DFT results

In3GaTe2S2 (Pm)
functional: r²SCAN+D3(BJ)
density: 5.124 g/cc
average distance from each atom to its closest neighbor: 2.595 Å
lattice parameter a: 7.005 Å
unit-cell edge length b: 4.033 Å
lattice parameter c: 8.720 Å
conventional-cell β: 105.2 °

bcc Au
functional: HSE06
D(E) averaged from about 0.4 eV below to about 0.4 eV above E_F: 0.238 states/eV per atom

Nb3Ir (Pm-3n), Sb substituting for Ir, 1 in 8
functional: vdW-DF3-opt2
remark: doubtful: it includes the strain energy of another functional's geometry
ΔE_sub: 1.1 eV

In3PAs2 (P63mc), V_P (q = 0), 36-atom cell, from the pure elements
functional: r²SCAN
formation enthalpy: 2.7 eV

Sn2Al3CoY3 (P-62m)
functional: r²SCAN+rVV10
volume: 21 Å³/atom

GaCoRuGe(110) surface (F-43m), 6.2 Å film
functional: r²SCAN+rVV10
vacuum work function: 4.9 eV

YbGa (Pm-3m)
functional: HSE06
D(E) averaged from about 0.2 eV below to about 0.2 eV above E_F: 0.353 states/eV per atom
⟨v_F⟩: 10.48 10⁵ m/s

InSn5 (Cmmm), (010) surface, 21.6 Å film
functional: PBEsol
remark: doubtful
D(E) averaged from about 0.2 eV below to about 0.2 eV above E_F: 0.548 states/eV per atom

AgPd2V (P4/mmm)
functional: PBEsol
elastic tensor component C13: 141.9 GPa
elastic tensor component C33: 244.0 GPa
elastic tensor component C44: 84.81 GPa
Poisson's ratio from the Hill-averaged bulk and shear moduli: 0.332
longitudinal acoustic velocity (polycrystalline average): 5.041 km/s
transverse sound velocity v_t of the polycrystalline aggregate: 2.529 km/s

SrCo2Sb2 (I4/mmm)
functional: r²SCAN
lattice parameter a: 4.382 Å
lattice parameter c: 11.02 Å
density: 7.048 g/cc
average distance from each atom to its closest neighbor: 2.690 Å
smallest interatomic separation: 2.495 Å

CdZn3S4 (R3m), (11-20) surface, 5.8 Å film
functional: HSE06
electron affinity (EA): 3.4 eV

Ni2Pt(100) surface (C2/m), 15.4 Å film
functional: HSE06
remark: doubtful: it includes the strain energy of another functional's geometry
γ_surf: 1.6 J/m^2

Al2Ga2BAs5 (Cm), Al_As (q = 0) (site 4 of 5), 30-atom cell, from the pure elements
functional: PET-OMat-S (machine-learned potential)
formation enthalpy: 2.5 eV

Ga7Ni3 (Im-3m), Pt_Ni, 1 in 12
functional: r²SCAN+rVV10
ΔE_sub: -0.7 eV

Sn2CaSe3(010) surface (C2/m), 19.0 Å film
functional: r²SCAN
average distance from each atom to its closest neighbor: 2.916 Å
geometric slab thickness excluding atomic radii: 16.77 Å
smallest interatomic separation: 2.815 Å

Mn5Si3-type Y5Si3, Ni_Si, 1 in 12
functional: r²SCAN
D(E) averaged from about 0.4 eV below to about 0.4 eV above E_F: 0.643 states/eV per atom